a single Zn adatom at a close-packed step of Ni(100)
functional: RPBE
distance to the nearest Ni atom (at the step's foot): 2.49 Å
Bader charge (at the step's foot): 0.23 e
magnitude of its Hirshfeld spin moment (at the step's foot): 0.06 μB